Simulation summary

compound & symmetry & case & method & result \\
\hline
wurtzite AlN & P6$_{3}$mc, #186 & aluminum-site chromium, charge -2, spin 5/2, about C3v symmetry, nucleus: Al with 4 N at 1.87 to 1.90 Å, 5.3 Å from the atom with the most spin, mean of 6 alike & r²SCAN on HSE06 geometries & quadrupole coupling eQVzz/h of ²⁷Al 2.15 MHz; net spin on the atom (in its Voronoi cell) 0.003 electrons \\
corundum (Al$_{2}$O$_{3}$) & - & aluminum-site germanium next to aluminum-site calcium, charge +1, spin 1/2, about C1 symmetry, nucleus: Al with 6 O at 1.80 to 2.18 Å, 2.18 Å from the atom with the most spin & HSE06 hybrid DFT & quadrupole coupling eQVzz/h of ²⁷Al -6.83 MHz; field-gradient asymmetry η 0.82; net spin on the atom (in its Voronoi cell) -0.007 electrons; net s spin on the atom (in its PAW sphere) -0.003 electrons; net p spin on the atom (in its PAW sphere) -0.004 electrons; net d spin on the atom (in its PAW sphere) -0.001 electrons \\